First-principles data

crystal  case  theory  remark  infrared intensity (per cell, field normal to the surface) [km/mol]
α-cristobalite SiO2(101) with 4.9 single silanols per nm²  band of the antisymmetric C-H stretch of CH3 bonded to N (the higher in wavenumber of 2 such; 5 modes per cell) at the reacting site after the step Hf-O-H* + Hf(NMe2)4 → Hf-O-Hf(NMe2)3* + HNMe2 (earlier: HfCl4 binds at O-H and loses Cl as HCl, then H2O replaces the grafted group's Cl with OH, releasing HCl (three times)), 1.6 nm² cell  r2SCAN+rVV10  not checked against measurements; the product may have lower forms  24